## MoN2Zr (space group P-6m2), S at the N position (S_N) (next to 3 Mo and 2 Zr), 1 out of 16
rMS-RPBEl results
electronic density of states near the Fermi level (within about 0.4 eV): 0.435 states/eV per atom

## Mn3Si4 (space group I4/mmm), In at the Si position (In_Si) (next to 8 Mn and 6 Si), 1 out of 20
DFT-PBEsol results
electronic density of states near the Fermi level (within about 0.4 eV): 0.546 states/eV per atom
spin polarization around the Fermi energy: -25.67 %
net spin magnetisation per cell: 4.484 μ_B
largest on-site spin moment: 0.918 μ_B

## Hf3N4Sc (space group Pm-3m), neutral vacant N site (Va_N) (next to 6 Hf), 32-atom host supercell
DFT-PBEsol results
electronic density of states near the Fermi level (within about 0.4 eV): 0.292 states/eV per atom

## Ag6Al (space group R-3), neutral Ag on the Al site (Ag_Al), 28-atom host supercell
MVS results
electronic density of states near the Fermi level (within about 0.4 eV): 0.264 states/eV per atom